Computed values

crystal; symmetry; theory; result
LaFe3Al2; P6/mmm; r²SCAN; "main component Vzz of the EFG tensor at Al -3.03 ×10²¹ V/m²; electric field gradient asymmetry η at the aluminum nucleus 0.00; magnitude of the Al quadrupole coupling constant 10.7 MHz; highest ν_NQR(Al) 3.22 MHz"
Tl3Sc2InTe6; C2/m; r2SCAN+rVV10; "main component Vzz of the EFG tensor at Sc -0.10 ×10²¹ V/m²; electric field gradient asymmetry η at the scandium nucleus 0.10; magnitude of the Sc quadrupole coupling constant 0.545 MHz; highest ν_NQR(Sc) 0.117 MHz; main component Vzz of the EFG tensor at In -1.18 ×10²¹ V/m²; electric field gradient asymmetry η at the indium nucleus 0.03"
Mn6Ni16Si7 G-phase; -; r²SCAN; "main component Vzz of the EFG tensor at Mn 3.23 ×10²¹ V/m²; electric field gradient asymmetry η at the manganese nucleus 0.00; magnitude of the Mn quadrupole coupling constant 25.8 MHz; highest ν_NQR(Mn) 7.74 MHz"
CsGeTaSe5; P-1; r2SCAN+rVV10; "main component Vzz of the EFG tensor at Cs 5.08 ×10²¹ V/m²; electric field gradient asymmetry η at the cesium nucleus 0.53; magnitude of the Cs quadrupole coupling constant 0.422 MHz; highest ν_NQR(Cs) 0.088 MHz; main component Vzz of the EFG tensor at Ge 4.36 ×10²¹ V/m²; electric field gradient asymmetry η at the germanium nucleus 0.67"